Crystal  Space group  System  Theory  Remark  E_form [eV]
SnZn2La5  I4/mcm, no. 140  neutral interstitial La, vs. pure elements, 32 atoms/cell  r2SCAN+SOC  doubtful: it includes the strain energy of another functional's geometry  1.0
Ag6TeO8  R-3, no. 148  neutral O-site vacancy (next to 1 O), vs. pure elements, 30 atoms/cell  mBEEF  doubtful: it includes the strain energy of another functional's geometry  0.0
Al2Ga5P7  Cm, no. 8  neutral P-on-Al antisite defect (site 1 of 2), vs. pure elements, 42 atoms/cell  vdW-DF3-opt1  doubtful: it includes the strain energy of another functional's geometry  3.2
MgY2Pd3Al4  P-4m2  neutral Y-on-Mg antisite, 40-atom cell, from the pure elements  LDA  doubtful: it includes the strain energy of another functional's geometry  -0.1
Al3GaIn4Sb8  R3m, no. 160  neutral Sb-site vacancy (next to 1 Ga and 3 In), vs. pure elements, 32 atoms/cell  vdW-DF-cx  doubtful: it includes the strain energy of another functional's geometry  2.0
Ga4InP3As2  I-4m2, no. 119  neutral interstitial P, vs. pure elements, 30 atoms/cell  r2SCAN+rVV10  -  3.4
Co2Ni2Si3Ge5  Cm  neutral Si vacancy (site 3 of 3), 36-atom cell, from the pure elements  r2SCAN  -  1.3
BiSnSbTe4  -  neutral Sn-site vacancy (site 2 of 2) in a sheet, vs. pure elements, 28 atoms/cell  PET-OMat-S (machine-learned potential)  -  0.9
Nb3ZrCN3  P3m1, no. 156  neutral C-on-N antisite defect (site 1 of 3), vs. pure elements, 32 atoms/cell  LDA  doubtful: it includes the strain energy of another functional's geometry  1.9
Co3GaAl3  R-3m  neutral Ga-on-Co antisite, 28-atom cell, from the pure elements  PBEsol  -  2.0
WV3Zr2  R-3m, no. 166  neutral Zr-on-vanadium antisite defect, vs. pure elements, 24 atoms/cell  HSE06  doubtful: it includes the strain energy of another functional's geometry  0.8
ZrPd5As  P4/mmm  neutral As-on-Pd antisite (12-fold site), 28-atom cell, from the pure elements  HSE06  doubtful: it includes the strain energy of another functional's geometry  1.6
Al2Te3 (aluminum telluride)  I4_1md, no. 109  neutral Te-site vacancy (3-fold site), 40-atom host supercell, Te-rich regime  WC  doubtful: it includes the strain energy of another functional's geometry  2.6
InAsS3  -  neutral As-on-S antisite defect (next to 2 As and 1 In) in a sheet, vs. pure elements, 20 atoms/cell  SevenNet-0 (machine-learned potential)  -  0.7
La3PSe2  Immm, no. 71  neutral La-site vacancy (site 1 of 2), vs. pure elements, 30 atoms/cell  MACE-MPA-0 (machine-learned potential)  -  2.6
AlInCaS4  Cmcm, no. 63  neutral In-on-Al antisite defect, vs. pure elements, 28 atoms/cell  TM  doubtful: it includes the strain energy of another functional's geometry  1.3